First-principles data

- Ba5Ru6O24 (space group P-1): r2SCAN meta-GGA bulk modulus B 33 GPa
- Sr3AlZrTaO9 (space group P3m1): r2SCAN meta-GGA bulk modulus B 176 GPa
- Sc9Hf4Al7C16 (space group R3m): r2SCAN meta-GGA bulk modulus B 174 GPa
- SiO2 (space group C2/m): r2SCAN meta-GGA bulk modulus B 38 GPa [observed: SiO2 (amorphous, fused silica): bulk modulus 37 GPa (298 K, adiabatic)]